DFT results

| Compound | Space group | System | Theory | Result |
|---|---|---|---|---|
| alpha-alumina | R-3c | As_O, charge -1 | DFT-r2SCAN | As-Al bond length (2 nearest Al atoms) 2.12 Å; longitudinal force constant Φ_L(As–Al) for the 2 Al atoms nearest to As 20.9 eV/Å²; As–Al distance (3rd to 4th nearest Al atoms) 2.21 Å; k_stretch(As–Al) for the 3rd–4th nearest Al 14.9 eV/Å² |
| cubic aluminum phosphide | - | As_P, neutral | DFT-HSE06 | As-Al bond length (4 nearest Al atoms) 2.43 Å; longitudinal force constant Φ_L(As–Al) for the 4 Al atoms nearest to As 6.6 eV/Å² |